Be9Te6Se2Br2 [P222] was studied in HSE, where its calculated electronic band gap equals 2.44 eV.
Within r²SCAN, Zr3Ga2 [P4/mbm] is found to have a calculated density of 6.86 g/cm³, an energy relative to competing phases of -10 meV/atom, an energy of cohesion of 5.17 eV atom⁻¹ and a N(E_F) of 0.66 per eV per atom.
A (001)-oriented surface of SrNi2Sb2 [I4/mmm] (spin-restricted) was studied in r2SCAN+rVV10, where its specific surface energy equals 0.93 J/m².
CaAuSb [P63mc] was studied in r2SCAN+rVV10, where its net spin moment equals 0.00 μB/atom.
Ti3Nb2Sn3 [P63/mcm] was studied in DFT-LDA, where its E_f equals -0.29 eV atom⁻¹.
BaVN2 [P4/nmm] was studied in r²SCAN, where its calculated electronic band gap equals 0.24 eV.
Within GGA-PBE, CsBa2PtAu2 [Cmcm] is found to have a net spin moment of 0.00 μB/atom.
ScRuGe [P-62m] was studied in r²SCAN, where its calculated density equals 7.51 g/cm³, its energy relative to competing phases equals -120 meV/atom, its energy of cohesion equals 5.58 eV atom⁻¹ and its N(E_F) equals 0.28 per eV per atom.
CH3|Ge1Si1|H at −0.48% strain with 6×10¹² electrons per cm² was studied in our DFT code (LDA, rigid bands), where its gate electrode voltage equals 2.08 V and its capacitive equivalent thickness equals 1.69 nm.
Within RPBE, a (0001)-oriented surface of Pt6In2Ga2B [R-3m] is found to have a RPBE-calculated adsorption energy E_ads for CH3 of 0.45 eV.
LiLaNH [P3m1] was studied in r²SCAN, where its net spin moment equals 0.00 μB/atom.
Re3Ga2 [P-3m1] was studied in r²SCAN, where its cell volume per atom equals 15.0 A^3/atom.
A (011)-oriented surface of La3Ru [Pnma] was studied in GGA-PBE, where its workfunction equals 2.59 eV.
SiP2O7 [P63/m] was studied in r²SCAN, where its r2SCAN-calculated ε_inf equals 2.51.
Sr3(BO3)As [P63/mmc] was studied in HSE, where its calculated electronic band gap equals 2.78 eV.
Within HSE, AlVO4 [R-3] is found to have a calculated electronic band gap of 4.53 eV.
Within r²SCAN, HfZrGe2 [Amm2] is found to have a calculated electronic band gap of 0.00 eV.
SrLaAlO4 [Cmcm] was studied in DD-r2SCANH with spin-orbit coupling, where its smallest vertical gap relative to the band gap E_g, both from DD-r2SCANH equals 0.00 eV.
Within r2SCAN+rVV10, a (211)-oriented surface of Ba3TiTe5 [Imm2] is found to have a specific surface energy of 0.55 J/m².
Within HSE, Ag2HfCl6 [P-31m] is found to have a calculated electronic band gap of 4.03 eV.
Within r2SCAN+rVV10, a (10-10)-oriented surface of Ba3PN [P63/mmc] is found to have an ionization energy of 2.80 eV.
Within r²SCAN, Si: the Si(001) surface with 1 Cl, 1 Ge and 3 H added, structure 33896d is found to have a relative energy (starting structure = 0) of -0.66 eV.
Within RPBE, a (111)-oriented surface of PrRu2B2 [Fddd] is found to have a RPBE adsorption energy of N of -0.82 eV.
Within r²SCAN, TmVO4 [I41/amd] is found to have an E_f of -3.33 eV atom⁻¹.
Within r²SCAN, MgGa3 [Pm-3m] is found to have a net spin moment of 0.00 μB/atom.
PaIr3B2 [P6/mmm] was studied in GGA-PBEsol, where its calculated density equals 17.28 g/cm³ and its N(E_F) equals 0.54 per eV per atom.
K2HfCl6 [Fm-3m] was studied in r2SCAN+rVV10, where its cell volume per atom equals 26.9 A^3/atom.
Within our DFT code (r2SCAN), WS2–MoS2 alloy (10% MoS2) doped with Nb to 10^20.5 cm⁻³, grown at 800 °C, anion share 0.85 and a hydrogen partial pressure of 10^−2 bar, with a post-growth anneal at 500 °C (remark: hydrogen from H2 or its compound with the anion, whichever gives it the lower chemical potential) is found to have a log₁₀ of the hole density in cm⁻³ of 20.50, an E_A − E_V of 0.109 eV and a dopant chemical potential relative to saturation of -0.117 eV.
Within VASP (HSE06, coarse mesh), In2PSb (ε = −2%) is found to have a radiative recombination coefficient B of 0.460 10⁻¹⁰ cm³/s, a log10 of the direct electron-electron-hole Auger recombination coefficient of -27.45 cm⁶/s and a lowest indirect valley (X or L) energy above the direct valley of 0.553 eV.
Within r²SCAN, LaPrAl4 [F-43m] (remark: 4f moments left out) is found to have a net spin moment of 0.00 μB/atom.
Within our DFT code (PBEsol), GaN: GaN with 1 F, 1 Mg and 2 H added, and 1 Ga and 1 N removed, in charge state +1, structure 84d67d is found to have a relative energy (starting structure = 0) of -2.28 eV.
Within r2SCAN+rVV10, TaOF3 [Cmcm] is found to have a net spin moment of 0.00 μB/atom.